With r2SCAN+rVV10, we obtain for C12H12Cl6Cu2Zr (space group P21/m) an EFG tensor eigenvalue Vzz for Zr of 1.68 ×10²¹ V/m², a zirconium electric field gradient (EFG) asymmetry parameter of 0.92, a magnitude of the Zr quadrupole coupling constant of 7.16 MHz and a maximum zirconium nuclear quadrupole resonance (NQR) frequency of 1.92 MHz.